Computed values

Q: What does DFT (PBEsol) give for the (110) surface plane of lithium oxide Li2O [No. 225] (11.5 Å film)?
A: The calculated smallest direct gap is 3.562 eV.

Task: estimate the DFT (PBEsol) result for a cobalt-for-gallium substitution (Co_Ga) in ordered In0.5Ga0.5N [No. 115] (under -2% of biaxial strain in the (001) plane, 1 in 8) (remark: doubtful: it includes the strain energy of another functional's geometry).
Answer: substitution energy 2.93 eV

Task: estimate the DFT (PBE) result for a neutral tellurium vacancy (V_Te) (6-fold site) in a sheet of ordered Sb2S1.5Te1.5 (20-atom cell, from the pure elements).
Answer: formation energy 1.13 eV

Task: estimate the MACE-MPA-0 (machine-learned potential) result for ordered Mg0.5Cd0.5Ga2O4 [No. 160].
Answer: bulk modulus 155 GPa

Task: estimate the DFT (PBE) result for the indium copper oxide InCu3O2 [No. 166].
Answer: density of states within about 0.4 eV of the Fermi level 0.106 states/eV per atom

Q: What does DFT (PBEsol) give for a chlorine-for-selenium substitution (Cl_Se) (site 3 of 4) in ordered Al0.5Ga0.5PSe4 [No. 5] (12.5% Cl)?
A: The mean distance from the doped site to its 2 nearest neighbours is 2.740 Å and the change in volume per atom is 12.50 %.

Q: What does DFT (PBEsol) give for the (111) surface plane of diamond (C) (4.1 Å film, hydrogen-capped)?
A: The electron affinity is 1.03 eV.

Task: estimate the DFT-LDA result for TaSiC2 [No. 156].
Answer: density of states within about 0.2 eV of the Fermi level 0.508 states/eV per atom and mean Fermi velocity 3.250 10⁵ m/s

Task: estimate the r2SCAN meta-GGA result for the (100) surface plane of eta2-AlCu [No. 12] (6.0 Å film).
Answer: work function 4.24 eV

Task: estimate the HSE06@PBE result for the (010) surface plane of zinc tin oxide Zn2SnO4 [No. 55] (14.6 Å film).
Answer: calculated band gap 3.13 eV

Q: What does r2SCAN meta-GGA give for an isolated sheet of HfPtSe3Te (remark: doubtful)?
A: The work function is 4.60 eV.

Q: What does r2SCAN meta-GGA give for the (11-20) surface plane of wurtzite CdTe [No. 186] (13.8 Å film)?
A: The surface energy is 0.24 J/m2.

Task: estimate the DFT (PBE) result for a (100) film of NiSi (about 8 Å thick).
Answer: density of states within about 0.2 eV of the Fermi level 0.561 states/eV per atom

Task: estimate the HSE06@PBE result for InGaS2 [R3m].
Answer: calculated band gap 1.64 eV

Q: What does rVV10 give for the scandium niobium silicide ScNbSi2 [No. 31] (remark: doubtful: it includes the strain energy of another functional's geometry)?
A: The formation energy is -0.64 eV/atom.

Task: estimate the DFT-LDA result for Zn2CdF2Br4 [No. 139] (remark: doubtful: the cell and its end members may not have kept one structure).
Answer: energy of mixing from Cd3F2Br4 and Zn3F2Br4 in the I4/mmm structure -22.52 meV/atom

Task: estimate the HSE06+D3(BJ) result for the (110) surface of cubic KBH4 [F-43m] (7.1 Å film).
Answer: electron affinity 1.10 eV

Q: What does DFT (PBE) give for BaCaTiRuO6 [No. 47]?
A: The formation energy is -2.42 eV/atom.

Task: estimate the DFT (PBEsol) result for the sodium silver cobalt oxide NaAgCo2O4 [No. 12].
Answer: bulk modulus 159 GPa

Task: estimate the PBE+D3(BJ) result for W2Re2S4TeSe3 [Pm].
Answer: formation energy -0.44 eV/atom

Task: estimate the DFT (PBE) result for a silicon-for-bismuth substitution (Si_Bi) in a sheet of BiSbTe3 (12.5% Si).
Answer: height between the outermost atoms 7.555 Å, mean distance from the doped site to its 6 nearest neighbours 2.907 Å and change in area per atom -1.175 %

Task: estimate the DFT-LDA result for the (100) surface of PtNiSi2 [Pmn21] (5.2 Å film).
Answer: density of states within about 0.2 eV of the Fermi level 0.428 states/eV per atom

Task: estimate the DFT (PBE) result for a gold-for-palladium substitution (Au_Pd) in palladium nickel silicide PdNiSi2 [No. 11] (1 in 8).
Answer: density of states within about 0.4 eV of the Fermi level 0.337 states/eV per atom

Task: estimate the HSE06@PBE result for a slab model of the (110) surface of cadmium selenide CdSe (about 9 Å thick, with Te for the outermost Se).
Answer: electron affinity 3.70 eV